First-principles data

a-InGaZnO4 with OH coverage of 6.9 nm⁻², surface Ga atom (bonded to 3 O, and to C of the adsorbate; 1.9 Å below the adsorbate-free surface's top heavy atom) beside reacted AlMe3 (split into C2H6Al (on O) and CH3 (on Ga)), coverage 0.86 per nm² by HSE06 ΔSCF on r²SCAN+rVV10 geometries (remark: its lab check passed, but had no case like this; one small patch, and a learned potential made the glass; the surface is metastable, as it has a lower form; other products may be lower) => Ga 2p3/2 binding energy shift relative to the substrate peak -0.14 eV